crystal	symmetry	case	method	result
AuCuSb2	P-3m1	-	revPBE+D3(BJ)	bulk modulus K 103 GPa
CuNiCo	Cm	uniaxially strained by -3% along [010]	PBEsol	DOS within ~0.2 eV of E$_F$ 1.079 states/eV per atom; spin polarization ratio near the Fermi energy -68.88 %; highest spin magnetic moment among all atomic sites 1.634 Bohr magnetons; strain energy 8.095 meV per atom; uniaxial stress (+ tensile, − compressive) -8.666 GPa